{"compound": "Hf2NbTe6 (hafnium niobium telluride)", "space_group": "No. 163", "method": "HSE06+D3(BJ)", "remark": "doubtful: it includes the strain energy of another functional's geometry", "formation energy [eV per atom]": -0.8}
{"compound": "arsenous chloride", "space_group": "No. 148", "system": "6 GPa", "method": "HSE06+D3", "ΔV/V_0 [%]": -34.67}
{"compound": "Hf-Zr-In compound HfZr6In", "space_group": "No. 38", "system": "-1.6% uniaxial strain parallel to [001]", "method": "DFT (r2SCAN)", "electronic density of states near the Fermi level (within about 0.4 eV) [states/eV per atom]": 1.151, "E_strain [meV atom⁻¹]": 1.924, "uniaxial tensile stress (negative in compression) [GPa]": -1.802}
{"compound": "Nb2Os3Sn2", "space_group": "R3m", "method": "SCAN+rVV10", "photon energy at which the absorption coefficient reaches 10 μm⁻¹ [eV]": 1.428, "reflectivity R(λ = 589 nm) [%]": 55.21, "index of refraction n for 589 nm light": 5.862, "k (589 nm)": 2.295, "index of refraction n for 193 nm light": 1.597, "k (193 nm)": 2.697}
{"compound": "Y4HfZr3O14 (yttrium hafnium zirconium oxide)", "space_group": "No. 166", "method": "PET-OMat-S (machine-learned potential)", "volume [Å³/atom]": 13}
{"compound": "WOBr4", "space_group": "I4", "system": "-0.75% biaxial strain in the (001) plane", "method": "GLLB-SC", "hole effective mass (harmonic mean over directions) [m_e]": 0.822}
{"compound": "C6Cl4O2", "space_group": "No. 14", "system": "biaxially strained by +0.75% in the (001) plane", "method": "GAM", "theoretical minimum vertical band gap [eV]": 1.569}
{"compound": "TiMoSnS6", "space_group": "R3", "method": "BEEF-vdW", "volume [Å³/atom]": 23}